DFT results

zinc-blende CdTe [F-43m], vacancy of Cd next to a vacancy of Te, charge +2, atom: Te with 1 Te at 2.81 Å and 2 Cd at 2.86 to 2.91 Å, 2.2 Å from the defect
functional: DFT (r2SCAN)
ground-state partial charge on tellurium from Bader analysis: -0.29 e
change in Te Bader charge relative to the perfect crystal: 0.31 e